First-principles data

Compound & Space group & Case & Method & Remark & Result \\
\hline
CrGeO$_{2}$ & R$\bar{3}$m, no. 166 & - & r²SCAN & - & magnetic moment 0.7 μB per atom \\
K$_{2}$AlInSb$_{2}$ & Cm, no. 8 & superlattice with a 1 + 1 repeat & HSE & - & density 3.689 g/cm³; mean distance to the nearest neighbour 2.980 Å; lattice constant a 11.39 Å; lattice constant b 4.535 Å; lattice constant c 8.200 Å; β of the conventional cell 99.72 ° \\
Ca2HfTiSb4 & P2/m & 1 + 1 superlattice & PET-OMat-S (machine-learned potential) & - & formation energy -0.7 eV per atom \\
NbVFe & P4/mmm & 1 + 1 superlattice & v2-sregTM & doubtful & density of states within about 0.4 eV of the Fermi level 0.844 states/eV per atom; spin polarisation near the Fermi level 24.38 %; largest spin moment on one atom 1.559 μB \\
TaNbS$_{4}$ & P$\bar{3}$m1, no. 164 & superlattice with a 1 + 1 repeat & DFT-LDA & - & formation energy -1.3 eV per atom \\
Cs2Au2TeSe & C2/m & 2 + 2 superlattice & GGA-PBEsol & - & formation energy -0.7 eV per atom \\
Rh$_{4}$Cu & I4/mmm, no. 139 & - & GGA-PBEsol & - & formation energy 0.0 eV per atom \\
Hf$_{4}$Co$_{2}$NiPt & Pm, no. 6 & superlattice with a 1 + 1 repeat & PBEsol+DMFT & - & largest lasting moment of a d shell in the paramagnet 0.105 μB; largest instantaneous moment of a d shell 1.416 μB; mass enhancement of the quasiparticles 1.111 \\
zeta-Ta$_{4}$C$_{3}$ & - & - & DFT-LDA & doubtful: it includes the strain energy of another functional's geometry & formation energy -0.7 eV per atom \\
Y$_{3}$ZrIr$_{2}$Rh$_{2}$ & P4mm, no. 99 & superlattice with a 2 + 2 repeat & PET-OMAD-S (machine-learned potential) & - & shear modulus (Hill average) 38.24 GPa; Young's modulus (Hill average) 104.6 GPa; highest zone-centre vibration of the computed cell 222.3 cm⁻¹; Poisson's ratio (Hill average) 0.367; longitudinal speed of sound in a polycrystal 4.179 km/s; transverse speed of sound in a polycrystal 1.915 km/s \\
PtZnO2 & R-3m & - & MACE-MPA-0 (machine-learned potential) & - & elastic constant C44 43.01 GPa; highest zone-centre vibration of the computed cell 516.4 cm⁻¹; Poisson's ratio (Hill average) 0.322; longitudinal speed of sound in a polycrystal 4.375 km/s; transverse speed of sound in a polycrystal 2.244 km/s; elastic Debye temperature 327.9 K \\
Zn$_{2}$Cd$_{2}$SeTe$_{3}$ & R3m, no. 160 & superlattice with a 2 + 2 repeat & HLE17 & - & hole mass (harmonic mean over directions) 0.359 m_e \\
ZrSnS2TeSe & Pm & 2 + 2 superlattice & rVV10 & - & volume 27 Å³ per atom \\
Ni$_{5}$CuIn$_{2}$ & R$\bar{3}$m, no. 166 & - & DFT-LDA & - & density of states within about 0.4 eV of the Fermi level 0.835 states/eV per atom \\
Mn$_{2}$FeIr$_{2}$CoAlGa & Pmm2, no. 25 & superlattice with a 1 + 1 repeat & GGA-PBEsol & - & magnetic moment 0.9 μB per atom \\
CsRbCaMgSb$_{2}$ & Pmm2, no. 25 & superlattice with a 1 + 1 repeat & GGA-PBEsol & - & hole mass (harmonic mean over directions) 0.785 m_e; shear modulus (Hill average) 10.90 GPa; Young's modulus (Hill average) 27.66 GPa; highest zone-centre vibration of the computed cell 216.3 cm⁻¹; Poisson's ratio (Hill average) 0.269; longitudinal speed of sound in a polycrystal 2.980 km/s \\